Computed values

At the HSE06 level, a (0 1 0)-oriented surface of KCsC$_{2}$ (Pnma) (5.9 Å thick layer) shows a calculated band gap of 3.1 eV.